Q: What does optB86b-vdW on r²SCAN geometries give for calcium diffusing by the vacancy mechanism in zirconium disilicide (ZrSi₂) (Cmcm) (on Si's site, paired with a Si vacancy, axes c < a < b) (remark: not checked against measurements)?
A: The solute–vacancy binding energy (positive = attractive) is 1.01 eV.

Task: estimate the r2SCAN result for Bi migration by the vacancy mechanism in PtAl2 (Fm-3m) (on Al's site, paired with a vacancy of Al) (remark: not checked against measurements).
Answer: solute–vacancy binding energy (positive = attractive) 0.53 eV

Task: estimate the optB86b-vdW on r²SCAN geometries result for magnesium diffusing by the vacancy mechanism in divanadium nitride (V₂N) (P-31m) (substituting for V, as a complex with a vacant V site) (remark: not checked against measurements).
Answer: solute–vacancy binding energy (positive = attractive) 0.27 eV

Task: estimate the optB86b-vdW on r²SCAN geometries result for bismuth diffusing by the vacancy mechanism in IrAl (Pm-3m) (on the Ir sublattice, in a pair with one Ir vacancy) (remark: not checked against measurements; may not be converged with the cell's size).
Answer: solute–vacancy binding energy (positive = attractive) 0.34 eV

Task: estimate the optB86b-vdW on r²SCAN geometries result for rhodium diffusing by the vacancy mechanism in purple plague (AuAl₂) (Fm-3m) (on the Al sublattice, in a pair with one Al vacancy) (remark: not checked against measurements).
Answer: solute–vacancy binding energy (positive = attractive) 1.17 eV

Q: What does PBEsol on r²SCAN geometries give for bismuth diffusing by the vacancy mechanism in tantalum disilicide (TaSi₂) (P6₂22) (on the Si sublattice, in a pair with one Si vacancy) (remark: not checked against measurements)?
A: The solute–vacancy binding energy (positive = attractive) is 0.96 eV.

Q: What does PBEsol on r²SCAN geometries give for sodium diffusing by the vacancy mechanism in molybdenum phosphide (MoP) (P-6m2) (on the Mo sublattice, in a pair with one Mo vacancy) (remark: not checked against measurements; a structure wasn't relaxed in its final electronic state)?
A: The solute–vacancy binding energy (positive = attractive) is 0.19 eV.

Q: What does optB86b-vdW on r²SCAN geometries give for nickel diffusing by the vacancy mechanism in OsAl (Pm-3m) (on the Al sublattice, in a pair with one Al vacancy) (remark: not checked against measurements; in the lowest pair an atom of Os has filled the Al vacancy and left its own site empty)?
A: The solute–vacancy binding energy (positive = attractive) is 0.18 eV.